Simulation summary

When a (100)-oriented surface of BaScO2I [Cmcm, #63] (t_film = 9.1 Å) is calculated with HSEsol, the electron affinity is 3.78 eV.
We ran rSCAN on a (11-20)-oriented surface of GaAlN2 [R3m, #160] (t_film = 9.5 Å) and found that its electron affinity is 3.65 eV.
We ran PW91 on a (110)-oriented surface of Al2PAs [Pmn21, #31] (t_film = 10.2 Å) and found that its electron affinity is 3.82 eV.
When a (101) surface slab of germania (ca. 7 Å thick, outermost oxygen exchanged for sulfur) is calculated with DFT (PBEsol), the electron affinity is 5.21 eV.
When the (11-20) surface of Pb2SSe [R-3m] (4.3 Å film) is calculated with hybrid DFT (HSE06), the electron affinity is 2.97 eV.
When a free-standing 2D crystal of 4H-tin(IV) sulfide (3L) is calculated with PBE+D3(BJ), the electron affinity is 5.31 eV. As measured, SnS2 (P-3m1) has an electron affinity of 4.16 eV (single crystal, 300 K, slight surface contamination, possible band bending, XPS and IPES).
We ran DFT (r2SCAN) on neutral antisite Bi on the Sb sublattice (Bi_Sb) in a sheet of BiSbTe3 (20 atoms/cell) and found that its electron affinity is 4.33 eV.
We ran PBE+D3(BJ) on a sheet of BiSbSTe2 [R3m] (3 layers) (remark: doubtful) and found that its electron affinity is 4.04 eV.
We ran PBE+D3(BJ) on the (0001) surface of hexagonal Na3P [P63/mmc] (8.8 Å film) and found that its electron affinity is 2.19 eV.
We ran r2SCAN+D3(BJ) on a free-standing 2D crystal of Hf4TiSe10 [C2/m, #12] (1-layer-thick film) and found that its electron affinity is 5.33 eV.
We ran rev-vdW-DF2 on a free-standing 2D crystal of Pt2SSe3 [Pm, #6] (2L) (remark: doubtful) and found that its electron affinity is 5.18 eV.
We ran DFT (r2SCAN) on a (10-10) film of GaN (about 14 Å thick) and found that its electron affinity is 3.87 eV.
We ran DFT (PBE) on a (311)-oriented surface of lithia [Fm-3m, #225] (t_film = 12.6 Å) and found that its electron affinity is 1.54 eV.
We ran optB88-vdW on a sheet of SnSiS2Se2 [Pm] (2 layers) (remark: doubtful) and found that its electron affinity is 5.69 eV.
We ran DFT (LDA) on a (11-20)-oriented surface of SnSi3 [P3m1, #156] (H-capped slab of thickness 8.0 Å) and found that its electron affinity is 3.32 eV.
When a (110)-oriented surface of thortveitite (scandium disilicate) [C2/m, #12] (t_film = 10.3 Å) is calculated with DFT (PBE), the electron affinity is 3.11 eV.